{"compound": "KTaO3 (potassium metatantalate)", "space_group": "Pm-3m, no. 221", "system": "neutral O vacancy, 40-atom host supercell", "method": "r²SCAN", "remark": "doubtful: the moment doesn't fit the electron count, so bands are partly filled on this k-mesh", "cell spin magnetic moment [μ_B]": 1.25, "largest atomic spin magnetic moment [μ_B]": 0.068}
{"compound": "PaSb2 (protactinium diantimonide)", "space_group": "P4/nmm, no. 129", "system": "(100) surface plane, 4.3 Å thick film", "method": "r²SCAN", "specific surface energy [J/m^2]": 0.89}
{"compound": "AuZr2", "space_group": "I4/mmm, no. 139", "system": "(001) surface plane, 17.1 Å thick film", "method": "GGA-PBE", "E_vac − E_F [eV]": 4.08}
{"compound": "In4Se3S", "space_group": "P3m1, no. 156", "system": "neutral In antisite on the S site, 32-atom host supercell", "method": "r2SCAN+D3(BJ)", "remark": "doubtful: the moment doesn't fit the electron count, so bands are partly filled on this k-mesh", "cell spin magnetic moment [μ_B]": 0.557, "largest atomic spin magnetic moment [μ_B]": 0.095}
{"compound": "GaAl2PAs2", "space_group": "P3m1, no. 156", "method": "HSE06@PBE", "calculated minimum direct band gap [eV]": 2.203}
{"compound": "ferrite (elemental iron)", "system": "neutral C interstitial, 32-atom host supercell", "method": "GGA-PBE", "largest displacement of a host atom [Å]": 0.345}
{"compound": "MgHfTiO5", "space_group": "C2/m, no. 12", "method": "HSEsol", "calculated minimum direct band gap [eV]": 4.514}
{"compound": "TiTa2NbAl12", "space_group": "Pmmm, no. 47", "method": "r²SCAN", "a-axis length [Å]": 3.826, "length of lattice vector b [Å]": 7.658, "lattice parameter c [Å]": 8.546}
{"compound": "Ge2SiN4", "space_group": "Fd-3m", "system": "neutral Si-on-Ge antisite, 28-atom cell", "method": "r²SCAN", "average outward movement of the atoms coordinating the defect site [Å]": -0.064, "largest displacement of a host atom [Å]": 0.073}
{"compound": "CdHg4Se4Te", "space_group": "Imm2, no. 44", "system": "(010) surface plane, 9.0 Å thick film", "method": "PBE+D3(BJ)", "remark": "doubtful: it includes the strain energy of another functional's geometry", "specific surface energy [J/m^2]": 0.31}
{"compound": "Al3PN2", "space_group": "Cmc21", "method": "PET-OMAD-S (machine-learned potential)", "G_Hill [GPa]": 88.87, "Hill Young's modulus E_H [GPa]": 222.2}
{"compound": "PtAu3", "space_group": "C2/m, no. 12", "system": "(010) surface plane, 4.3 Å thick film", "method": "GGA-PBEsol", "specific surface energy [J/m^2]": 1.57}